According to r²SCAN+SOC, In3Zn2(100) surface (No. 127) (thickness t = 14.4 Å) has a surface energy of 0.48 J/m2.